First-principles data

## a single Mo adatom on Cu(110) under 3% of biaxial compression
r²SCAN+rVV10 results
remark: this method missed its lab check on metal adatoms; one such structure, met by chance
free-atom-referenced adsorption energy once the atom has entered or restructured the surface: -3.301 eV